Calculated properties

r²SCAN-D4//ωB97X-D3(BJ) predicts that the gas-phase dissociative ionization e⁻ + PMe2(OtBu) → PMe(OtBu) + CH3⁺ + 2 e⁻ (remark: not checked against measurements) has a thermochemical threshold at 0 K of 12.90 eV.
rev-vdW-DF2 gives a van der Waals stack of 3 InSe monolayers in AbbA-BccB-CaaC registry (stacking listed bottom to top, anions in uppercase, under an out-of-plane electric field D/ε0, positive pointing up, fixed atomic positions, step = top minus bottom vacuum potential, excluding the drop of the applied field itself) (remark: not checked against measurements) a potential step at an applied field of 2 V/nm of 4466.5 mV.
PBEsol ΔSCF on r²SCAN+rVV10 geometries predicts that an O atom (bonded to 2 Si of the surface) of reacted N2O (split into N2 (with no bond to the surface) and O (on Si)) on H/Si(100)-(2×1) (1 ML, one H per dimer atom) (surface coverage 0.85 nm⁻²) (remark: other products may be lower) has an O 1s core-level binding energy (CLBE, from the surface's pre-adsorption vacuum level, aligned to one measured peak) of 536.03 eV.
HSE06 on r²SCAN geometries gives the (110) antiphase boundary in beryllium telluride (BeTe) (F-43m, cubic) (image separation of 30 Å) (remark: not checked against measurements) a calculated bandgap narrowing of 2.191 eV, a ΔE_VBM (E_VBM minus that of the perfect crystal) of 1.128 eV, a conduction band minimum relative to that of the pristine bulk of -1.064 eV and a calculated band gap of the perfect crystal of 2.690 eV.
r²SCAN+rVV10 gives the band of the Si-N stretch of NH2 bonded to Hf and Si (mixed with the motion of the slab's own bonds; one mode per cell) at the reacting site after the step N-H* + Hf(NEtMe)4 → N-Hf(NEtMe)3* + HNEtMe on (0001) surface of β-Si3N4 bearing 6.0 NH2 and 6.0 NH per square nanometer (1.5 nm² surface cell) (remark: such values missed their lab check in r2SCAN+rVV10; the product may have lower forms) an ω_harm of 797 cm-1 and a harmonic band position after H → D exchange of 773 cm-1.
r²SCAN with HSE06 band edges gives chlorine at an interstitial site in sinoite (disilicon dinitride oxide) (remark: a lower state may be missing; the host's gap may be too narrow) a (+1/0) thermodynamic transition level above the valence band edge of 1.38 eV, a (+1/0) thermodynamic transition level below the conduction band edge of 5.23 eV, a (0/−1) thermodynamic transition level above the valence band edge of 2.02 eV and a (0/−1) thermodynamic transition level below the conduction band edge of 4.60 eV.
rev-vdW-DF2 predicts that one gallium atom incorporated on the silicon sublattice in the outermost plane of the silicon-terminated (111) face of NiSi2 (remark: this method missed its lab check on pure metals) has a substitution energy of Ga for Si (Ga referenced to gas-phase GaH3 minus 3/2 H2, Si to solid Si) of -1.78 eV and an energy of segregation from the corresponding site 4.6 Å deep to this site (negative if favorable) of -0.07 eV.
PBEsol predicts that Mn solute at the Σ9(221)[1-10] STGB in fcc Rh (A = 0.87 nm² per solute) (remark: only its sign in r2SCAN was checked against measurements) has a ΔW_sep per solute atom (Rice-Wang), solute at the most stable site of either fracture surface, negative for embrittlement of -0.10 eV.
r²SCAN+rVV10 gives the etch step (*O)Si(CH3)3 + HF(g) → *OH + SiF(CH3)3(g) (HF breaking the last Si-O back bond) on (101) surface of α-cristobalite SiO2 with a single-silanol density of 4.9 nm⁻² (cell area 1.63 nm²) a pre-reaction highest occupied energy level of the slab with respect to vacuum of -7.30 eV, a slab conduction band minimum (CBM) including surface states, relative to vacuum, before reaction of -1.37 eV and a dipole change Δμ per cell along the outward surface normal (TS minus starting surface) of -0.24 e Å.
scalar-relativistic ωB97M-V predicts that the isolated neutral Sn–Os diatomic system (zero of energy at infinitely separated atoms, lowest electronic state obtained) (remark: not checked against measurements; lacks spin-orbit coupling, which matters here) has an interatomic potential at 1.1 Å of 189.1 eV, an interatomic potential at 1.2 Å of 122.5 eV, an interatomic potential at 1.3 Å of 79.51 eV, an interatomic potential at 1.4 Å of 51.74 eV, an interatomic potential at 1.5 Å of 33.78 eV and an interatomic potential at 1.6 Å of 21.26 eV.
HSE06 on r²SCAN geometries predicts that an O atom (bonded to 1 In and 2 Ga; 2.56 Å from the defect) at interstitial H (charge -1; as a hydroxyl; nearest metals In at 2.5 Å, Ga at 2.5 Å, In at 2.6 Å, In at 2.6 Å and In at 2.9 Å) in amorphous indium gallium oxide with an atomic In:Ga ratio of 2:1 (remark: such values missed their lab check; a learned potential made the glass; it may ionize in a larger cell; metals trap two of the electrons, and in HSE06 such forms are almost never as stable as charge +1; includes a lasting rearrangement of the glass) has a ¹⁷O quadrupole coupling constant (C_Q) of 2.64 MHz.
CCSD(T)//ωB97X-D3(BJ) gives dissociative ionization of gas-phase WF5Cl by electron impact to give WF4Cl⁺ + F + 2e⁻ (remark: not checked against measurements; some of this molecule's thresholds have a large triples correction) a thermochemical threshold at 0 K of 13.53 eV.